First-principles data

| Formula | Space group | Functional | Result |
|---|---|---|---|
| Fe1 In2 Pt9 | P4/mmm | r²SCAN | volume 15.7 Å³/atom |
| Ag3 Cs1 Nd2 Te5 | Cmcm | r2SCAN+rVV10 | mean electron mass 0.52 m_e |